{"formula": "Cs₂AuBr₇", "sg": "No. 139", "case": "(1 0 0) face, film thickness 15.9 Å", "xc": "HSE06", "calculated lowest direct bandgap [eV]": 2.160}
{"formula": "Rh2O3(II)-type aluminium oxide", "case": "substitutional zinc impurity at the aluminum site (Zn_Al), substituted fraction x = 1/16", "xc": "HSE06", "remark": "doubtful: it includes the strain energy of another functional's geometry", "substitutional energy [eV]": 6.67}
{"formula": "Nb₅Ru₃", "sg": "No. 123", "xc": "r²SCAN", "cell parameter a [Å]": 3.182, "lattice parameter c [Å]": 12.92}
{"formula": "CoTeS", "sg": "No. 156", "case": "free-standing 2D crystal, 2-layer slab", "xc": "r²SCAN+rVV10", "energy of cleavage [J/m²]": 0.63}
{"formula": "CdHg2SeO6", "sg": "P-1", "case": "(100) surface, 11.9 Å film", "xc": "r²SCAN", "electron affinity [eV]": 5.40}
{"formula": "Pd4AgSn", "sg": "C2/m", "case": "(100) surface, 16.8 Å film", "xc": "MS-PBEl", "calculated bandgap [eV]": 0.00}
{"formula": "AlAsO4", "sg": "Cmmm", "case": "Cl substituting for O (next to 2 Al and 1 As), 1 in 32", "xc": "rMGGAC", "calculated widest gap in the density of states around E_F [eV]": 1.851, "calculated E_gap (HOMO-LUMO) [eV]": 0.000}
{"formula": "LaPt₄CuGa₂", "sg": "No. 166", "case": "(112̄0) face, film thickness 10.6 Å", "xc": "r²SCAN", "calculated bandgap [eV]": 0.00}
{"formula": "InAl₂NAs₂", "sg": "No. 1", "xc": "HSE06", "calculated bandgap [eV]": 0.00}
{"formula": "zinc monoselenide", "sg": "No. 160", "case": "(112̄0) face, film thickness 8.0 Å", "measured": "bulk ZnSe (F-43m): band gap = 2.8 eV (0 K)", "xc": "HSE06", "calculated lowest direct bandgap [eV]": 3.021}
{"formula": "RbKAlF₅", "sg": "No. 47", "case": "substitutional thallium impurity at the potassium site (Tl_K), substituted fraction x = 1/4", "xc": "PBEsol", "substitutional energy [eV]": 2.42}
{"formula": "B₅P₂AsBi₂", "sg": "No. 1", "xc": "HSE03", "conduction-band effective mass [m_0]": 0.26}